## trigonal SrVAsO₆ (No. 163)
r2SCAN results
r2SCAN gap without the coupling: 1.99 eV

## monoclinic Ag₃Mg₂(PO₄)₃ (No. 15)
r2SCAN results
density: 4.80 g/cm³

## NaTbP2S6 (P-1)
r2SCAN results
electrons per atom (filled shells, Tb 5d): 1.7
electrons per atom (filled shells, P 3p): 2.9
electrons per atom (filled shells, S 3p): 4.6
band centre from the valence band top (filled shells, S 3p): -2.20 eV

## Na₄Al₃Ge₃O₁₂Cl sodalite
r2SCAN+SOC results
valence spin splitting: 0.00 meV
conduction spin splitting: 0.00 meV

## cubic Ba₂BiFeO₆ (No. 225)
r2SCAN+U results
mean Bader charge (Ba): 1.59 e
mean Bader charge (Bi): 2.53 e
mean Bader charge (Fe): 1.95 e
mean Bader charge (O): -1.28 e

## tetragonal MnNi₅As (No. 123)
r2SCAN results
quadrupole coupling size (As): 24.4 MHz
highest NQR line (As): 12.2 MHz

## Fr2NaVCl6 (Fm-3m)
r2SCAN+U+rVV10 results
sizes of spin moments (with spin-orbit coupling, V): 1.76 μB
net spin moment (with spin-orbit coupling): 2.00 μB per formula unit

## orthorhombic ScPt₃In₂ (No. 65)
r2SCAN results
states at Fermi level with spin-orbit coupling: 0.28 per eV per atom

## tetragonal LiAc₂CoO₆ (No. 139)
r2SCAN+U results
mean Bader basin volume (Li): 2.7 Å³
mean Bader basin volume (Co): 6.1 Å³
mean Bader basin volume (Ac): 19.4 Å³
mean Bader basin volume (O): 11.7 Å³

## CrSnSbO6 (P-31c)
r2SCAN+U results
largest spin moment within a sphere: 2.42 μB

## tetragonal LaAuZn₂Ge (No. 107)
r2SCAN results
mean Bader basin volume (La): 22.4 Å³
mean Bader basin volume (Au): 25.8 Å³
mean Bader basin volume (Zn): 15.4 Å³
mean Bader basin volume (Ge): 22.0 Å³

## cubic Ba₂ZrSnO₆ (No. 225)
r2SCAN results
mean electron effective mass: 0.47 electron masses

## orthorhombic Ba₂LuInSe₅ (No. 36)
r2SCAN+rVV10 results
energy above hull: 0.0 meV/atom
cohesive energy: 4.70 eV/atom
density: 6.04 g/cm³

## hexagonal LaPd₄B (No. 191)
r2SCAN results
formation energy: -0.7 eV per atom

## orthorhombic MgTiAu₂ (No. 47)
r2SCAN results
site moments (Ti): 0.78 μB

## cubic La₇Y (No. 225)
r2SCAN results
permittivity at 633 nm (ε1): -14
permittivity at 633 nm (ε2): 22

## tetragonal Sc₅GeTe₄ (No. 87)
r2SCAN results
permittivity at 633 nm (ε1): 7.8
permittivity at 633 nm (ε2): 7.8

## rhombohedral K₂BaCr₂O₈ (No. 166)
r2SCAN shifted to the HSE06 gap results
onset of direct absorption at 1 per μm: 4.57 eV
calculated onset above band gap: 0.18 eV
onset of direct absorption at 10 per μm: 4.60 eV
direct absorption at 589 nm: 0.00 per μm
efficiency of an ideal solar cell 0.5 μm thick by direct absorption: 0.0 %

## rhombohedral Ca₃Pd₈Bi (No. 160)
r2SCAN results
permittivity at 633 nm (ε1): -4.8
permittivity at 633 nm (ε2): 19

## tetragonal Ca₂IrSn₈ (No. 123)
r2SCAN results
formation energy: -0.3 eV per atom

## Ta2V3C4 (C2/m)
r2SCAN results
elastic constant (C11): 481 GPa
elastic constant (C12): 150 GPa
elastic constant (C13): 170 GPa
elastic constant (C22): 488 GPa
elastic constant (C23): 121 GPa
elastic constant (C33): 547 GPa

## orthorhombic TiRuAl (No. 63)
r2SCAN results
formation energy: -0.7 eV per atom

## Rb2CoBr2F2 (C2/m)
r2SCAN+U+rVV10 results
mean Bader charge (Rb): 0.87 e
mean Bader charge (Co): 1.33 e
mean Bader charge (Br): -0.72 e
mean Bader charge (F): -0.82 e

## monoclinic BaZnTeO₅ (No. 15)
r2SCAN results
volume: 14 Å³ per atom